First-principles data

[rev-vdW-DF2] Ir(CH3C(O)CC(CH3)O)(C2H4)2 adsorbed on Ir(211): shortest Ir(adsorbate)–Ir(surface) bond length = 2.66 angstrom, shortest C–Ir bond length between adsorbate and surface = 2.11 angstrom, shortest H–Ir bond length between adsorbate and surface = 1.89 angstrom, shortest O–Ir bond length between adsorbate and surface = 2.04 angstrom, longest intra-adsorbate Ir-C bond length = 2.18 angstrom, r_max(C–C), adsorbate-internal bonds = 1.51 angstrom